Simulation summary

* a-HfO2/a-InGaZnO4 stack, O atom (bonded to 1 Ga at 1.84 Å and 2 In at 2.12 to 2.17 Å; 5.5 Å from the defect's centre; 3.4 Å into the amorphous InGaZnO4 from the interface) at an O vacancy (charge 0; 6.5 Å into the amorphous InGaZnO4 from the interface) in a stack: r²SCAN ΔSCF on HSE06 geometries (remark: atoms' shifts narrowly missed their lab check; one small model of the interface) core-level O 1s binding-energy shift (relative to the same atom without the defect) -0.08 eV
* amorphous InGaZnO4 of low density (4.75 g/cm³), O atom (of a hydroxyl; neighbours Zn at 2.00 Å (which has 3 O), In at 2.20 Å (5 O), In at 2.36 Å (6 O); H at 0.966 Å; 0.97 Å from the defect) at interstitial H (charge -1; as a hydroxyl; nearest metals Zn at 2.4 Å, In at 2.7 Å, In at 2.8 Å, Zn at 2.9 Å and In at 2.9 Å): r²SCAN ΔSCF (remark: a learned potential made the glass; metals trap two of the electrons, and in HSE06 such forms are almost never as stable as charge +1; includes a lasting rearrangement of the glass; without the cell's charged background, about 0.2 eV higher per unit of positive charge) core-level O 1s binding-energy shift (relative to its element's mean in the defect-free film) 1.24 eV
* sapphire (Al2O3), complex of C incorporated on the Al sublattice and a vacant O site (C_Al–Va_O), charge +3, atom: O with 1 C at 1.29 Å and 2 Al at 2.00 to 2.01 Å, 1.3 Å from the defect: PBEsol ΔSCF on r²SCAN geometries (remark: such values missed their lab check) core-level O 1s binding-energy shift (relative to the perfect crystal) 3.37 eV
* AlN, complex of O incorporated on the N sublattice and interstitial H (O_N–H_i), charge 0, atom: O with 4 Al at 1.86 to 2.02 Å, part of the defect: r²SCAN ΔSCF (remark: such values missed their lab check) core-level O 1s binding-energy shift (relative to O on N's site at charge +1) -1.04 eV, initial-state part of the O 1s shift (relative to O on N's site at charge +1) -1.07 eV, final-state (screening) part of the O 1s shift (relative to O on N's site at charge +1) 0.03 eV
* H–Si(100)(2×1) with one Si–H bond per dimer atom, O atom (in CO2; bonded to C, and to Si of the surface) of reacted CO2 (inserted into a surface Si-Si bond), coverage 0.85 per nm²: HSE06 ΔSCF on r²SCAN+rVV10 geometries (remark: not checked against measurements; other products may be lower) core-level O 1s binding-energy shift (relative to O bonded to C in gaseous CO2) -4.71 eV
* cubic Sc2O3, complex of a vacant Sc site and interstitial H (Va_Sc–H_i), charge -2, on the Sc site with 6 O at 2.08 to 2.16 Å, atom: O with 3 Sc at 1.97 to 2.06 Å, 2.4 Å from the defect: PBEsol ΔSCF on r²SCAN geometries (remark: such values missed their lab check) core-level O 1s binding-energy shift (relative to the perfect crystal) -1.13 eV
* SiO2 on (111)-oriented Si, O atom (bonded to 2 Si at 1.62 to 1.64 Å with an angle of 140°; 2.6 Å from the defect's centre; 5.1 Å into the amorphous SiO2 from the interface) at an O vacancy (charge 0; 5.6 Å into the amorphous SiO2 from the interface) in a stack: HSE06 ΔSCF (remark: atoms' shifts narrowly missed their lab check; one small model of the interface) core-level O 1s binding-energy shift (relative to the mean line inside the amorphous SiO2 without the defect) -0.56 eV
* bare W(110), O atom (bonded to C and Si, and to W of the surface) of intact adsorbed SiMe3(OMe), coverage 0.88 per nm²: r²SCAN ΔSCF on r²SCAN+rVV10 geometries (remark: not checked against measurements) core-level O 1s binding-energy shift (relative to O bonded to C and Si in gaseous SiMe3(OMe), after adding the adsorbate-free surface's work function) 0.33 eV, initial-state part of the O 1s shift (relative to O bonded to C and Si in gaseous SiMe3(OMe), after adding the adsorbate-free surface's work function) 2.93 eV, final-state (screening) part of the O 1s shift (relative to O bonded to C and Si in gaseous SiMe3(OMe), after adding the adsorbate-free surface's work function) -2.60 eV